| Crystal | Symmetry | Functional | Hole mass (harmonic mean over directions) [m_e] |
|---|---|---|---|
| Al₂B₂GaN₅ | R3m | r2SCAN | 0.830 |